Simulation summary

| compound | symmetry | case | functional | near-Fermi-level density of states (DOS, window half-width ≈ 0.4 eV) [states/eV per atom] | spin polarization near the Fermi level [%] | largest local magnetic moment (spin contribution) [Bohr magnetons] |
|---|---|---|---|---|---|---|
| hcp Ni | P63/mmc | Si substituting for Ni, 1 in 36 | DFT-r2SCAN | 1.350 | -74.51 | 0.734 |